Simulation summary

We ran DFT-HSE06 on a niobium-on-titanium substitution in triclinic Mg4TiN4 (#2) (remark: further charges may be stable) and found that its (+/0) level relative to the valence band maximum is 2.74 eV and its (+/0) level's depth below the conduction band minimum is 0.04 eV.

We ran r2SCAN with HSE06 band edges on interstitial Cu in α-KHF2 (I4/mcm) and found that its (2+/+) level relative to the valence band maximum is 3.47 eV, its (2+/+) level's depth below the conduction band minimum is 5.92 eV, its (+/0) level relative to the valence band maximum is 7.28 eV, its (+/0) level's depth below the conduction band minimum is 2.12 eV, its (0/−) level relative to the valence band maximum is 7.35 eV and its (0/−) level's depth below the conduction band minimum is 2.05 eV.

We ran DD-RSH-CAM on interstitial hydrogen in tetragonal SrCaSe2 (#129) and found that its (+/−) level relative to the valence band maximum is 2.15 eV and its (+/−) level's depth below the conduction band minimum is 1.48 eV.

When O on N's site in BaSi7N10 (Pc) (site 2a at 0.22 0.16 0.34) is calculated with DFT-HSE06, the (+/−) level relative to the valence band maximum is 4.23 eV and the (+/−) level's depth below the conduction band minimum is 1.04 eV.

We ran DFT-HSE06 on an aluminum-on-germanium substitution in FeSi-type RuGe and found that its (0/−) level relative to the valence band maximum is 0.00 eV and its (0/−) level's depth below the conduction band minimum is 0.61 eV.

When Zn on Li's site in Li4UO5 (I4/m) is calculated with r2SCAN with HSE06 band edges (remark: further charges may be stable), the (+/0) level relative to the valence band maximum is 2.82 eV and the (+/0) level's depth below the conduction band minimum is 1.21 eV.

When a tin-on-tungsten antisite defect in kiddcreekite Cu6SnWS8 is calculated with DFT-HSE06, the (0/−) level relative to the valence band maximum is 0.55 eV, the (0/−) level's depth below the conduction band minimum is 1.05 eV, the (−/2−) level relative to the valence band maximum is 1.10 eV and the (−/2−) level's depth below the conduction band minimum is 0.51 eV.

We ran DFT-HSE06 on Ni on Ge's site in Sr2GeSe4 (Ama2) and found that its (−/2−) level relative to the valence band maximum is 1.48 eV and its (−/2−) level's depth below the conduction band minimum is 1.22 eV.

When Ca on Cu's site in CaCuP (P63/mmc) is calculated with DFT-HSE06, the (+/0) level relative to the valence band maximum is 0.38 eV and the (+/0) level's depth below the conduction band minimum is 0.04 eV.

We ran DFT-HSE06 on a cobalt-on-indium substitution in orthorhombic Ba2BiInS5 (#36) and found that its (0/−) level relative to the valence band maximum is 0.28 eV and its (0/−) level's depth below the conduction band minimum is 2.00 eV.

We ran DD-RSH-CAM on O vacancy in Mg3(BO3)2 (Pnnm) (site 8h at 0.2 0.7 0.36) and found that its (2+/0) level relative to the valence band maximum is 5.68 eV, its (2+/0) level's depth below the conduction band minimum is 4.02 eV, its (0/−) level relative to the valence band maximum is 8.13 eV, its (0/−) level's depth below the conduction band minimum is 1.57 eV, its (−/2−) level relative to the valence band maximum is 8.21 eV and its (−/2−) level's depth below the conduction band minimum is 1.49 eV.

We ran DD-RSH-CAM on an oxygen-site vacancy in corundum-type Mg4Ta2O9 (Wyck. 6f, x/a = 0.29, y/b = 0, z/c = 0.25) (remark: further charges may be stable) and found that its (2+/+) level relative to the valence band maximum is 4.61 eV, its (2+/+) level's depth below the conduction band minimum is 3.25 eV, its (+/0) level relative to the valence band maximum is 5.06 eV and its (+/0) level's depth below the conduction band minimum is 2.81 eV.